Simulation summary

tetragonal RbNaMg2As2 (P4mm), on the lattice of KNaMg2As2 by r2SCAN meta-GGA => nearest-neighbor distance averaged over all atoms 2.881 Å, mean bond length between the Rb site and its 13 nearest neighbours 3.575 Å
NiSi (Pmmn), +1.5% shear strain between [010] and [100] by r2SCAN meta-GGA => nearest-neighbor distance averaged over all atoms 2.329 Å, smallest first-neighbour distance of silicon 2.329 Å, longest Si–X distance (X = first-shell neighbor) 2.660 Å
monoclinic Ba2SrAl2As4 (C2/m), on the lattice of Ba2CaAl2As4 by r2SCAN meta-GGA => nearest-neighbor distance averaged over all atoms 2.692 Å, mean bond length between the Sr site and its 10 nearest neighbours 3.261 Å
wurtzite CdTe (P63mc), +3% shear strain between [11-20] and [1-100] by HSE06 hybrid DFT => nearest-neighbor distance averaged over all atoms 2.835 Å, smallest first-neighbour distance of cadmium 2.835 Å, longest Cd–X distance (X = first-shell neighbor) 2.849 Å
tetragonal Pt2Au (I4/mmm), on the lattice of Pt2Pd by r2SCAN meta-GGA => nearest-neighbor distance averaged over all atoms 2.744 Å, mean bond length between the Au site and its 12 nearest neighbours 2.793 Å
Ca2AuNi2 (Immm), on the lattice of Ca2RhNi2 by r2SCAN meta-GGA => nearest-neighbor distance averaged over all atoms 2.589 Å, mean bond length between the Au site and its 4 nearest neighbours 2.507 Å
Mg2Cd4Te2SSe3 (Cm), on the lattice of Mg2Ge4Te2SSe3 by DFT (PBEsol) => nearest-neighbor distance averaged over all atoms 2.743 Å, mean bond length between the Cd site and its 6 nearest neighbours 2.862 Å
V2Pt (Fmmm), on the lattice of V2Ni by r2SCAN meta-GGA => nearest-neighbor distance averaged over all atoms 2.499 Å, mean bond length between the Pt site and its 12 nearest neighbours 2.609 Å
orthorhombic Bi4Se3O4 (Amm2), -3.6% biaxial strain in the (010) plane, other dimensions held by HSE06 hybrid DFT => nearest-neighbor distance averaged over all atoms 2.370 Å, smallest first-neighbour distance of oxygen 2.231 Å, longest O–X distance (X = first-shell neighbor) 2.359 Å
tetragonal CaNiSn (P4/nmm), on the lattice of CaNiGe by r2SCAN meta-GGA => nearest-neighbor distance averaged over all atoms 2.652 Å, mean bond length between the Sn site and its 4 nearest neighbours 2.494 Å
monoclinic K3Sc3Se2STe3 (Cm), +1.6% uniaxial strain along [100], other dimensions held by r2SCAN meta-GGA => nearest-neighbor distance averaged over all atoms 2.898 Å, smallest first-neighbour distance of scandium 2.657 Å, longest Sc–X distance (X = first-shell neighbor) 2.984 Å
Cd2HgZnTe4 (P3m1), +4.5% shear strain between [0001] and [11-20] by HSE06 hybrid DFT => nearest-neighbor distance averaged over all atoms 2.769 Å, smallest first-neighbour distance of cadmium 2.812 Å, longest Cd–X distance (X = first-shell neighbor) 2.847 Å
hexagonal SiGe (P-6m2), +2.4% shear strain between [0001] and [11-20] by HSE06 hybrid DFT => nearest-neighbor distance averaged over all atoms 2.387 Å, smallest first-neighbour distance of germanium 2.392 Å, longest Ge–X distance (X = first-shell neighbor) 2.476 Å
tetragonal CaIrGa3 (I4mm), on the lattice of CaIrSn3 by r2SCAN meta-GGA => nearest-neighbor distance averaged over all atoms 2.568 Å, average distance from the Ga site to its first coordination shell 2.431 Å
wurtzite SiC, +1.5% shear strain between [1-100] and [0001] by r2SCAN meta-GGA => nearest-neighbor distance averaged over all atoms 1.879 Å, smallest first-neighbour distance of carbon 1.878 Å, longest C–X distance (X = first-shell neighbor) 1.897 Å
orthorhombic Na2V2Br5Cl (Amm2) by HSE06 hybrid DFT (remark: not the ground state) => nearest-neighbor distance averaged over all atoms 2.652 Å
CsRb2TaSe4 (I-42m), on the lattice of CsRb2TaPo4 by r2SCAN meta-GGA => nearest-neighbor distance averaged over all atoms 2.917 Å, average distance from the Se site to its first coordination shell 2.421 Å
RbCdAs (P4/nmm), on the lattice of KCdAs by r2SCAN meta-GGA => nearest-neighbor distance averaged over all atoms 3.010 Å, mean bond length between the Rb site and its 9 nearest neighbours 3.540 Å
SnGeO2 (P4mm), -4.5% biaxial strain in the (001) plane, other dimensions held by rVV10 => nearest-neighbor distance averaged over all atoms 2.110 Å, smallest first-neighbour distance of tin 2.213 Å, longest Sn–X distance (X = first-shell neighbor) 2.213 Å
Co2MnNiB2 (Fmm2), +0.75% shear strain between [001] and [100] by r2SCAN meta-GGA => nearest-neighbor distance averaged over all atoms 2.131 Å, smallest first-neighbour distance of nickel 2.153 Å, longest Ni–X distance (X = first-shell neighbor) 2.714 Å
trigonal VTaNb (P3m1), on the lattice of TiTaNb by DFT (PBEsol) => nearest-neighbor distance averaged over all atoms 2.797 Å, mean bond length between the V site and its 14 nearest neighbours 3.007 Å
monoclinic MgCu2GeTe3Se (Cm), on the lattice of MgCu2SiTe3Se by r2SCAN meta-GGA => nearest-neighbor distance averaged over all atoms 2.482 Å, mean bond length between the Ge site and its 4 nearest neighbours 2.562 Å
tetragonal PdNiSi (P4/nmm), on the lattice of PdNiGe by r2SCAN meta-GGA => nearest-neighbor distance averaged over all atoms 2.374 Å, mean bond length between the Si site and its 9 nearest neighbours 2.499 Å
tetragonal CsAgCaH4 (I4mm), on the lattice of CsKCaH4 by DFT (PBEsol) => nearest-neighbor distance averaged over all atoms 2.228 Å, mean bond length between the Ag site and its 9 nearest neighbours 2.807 Å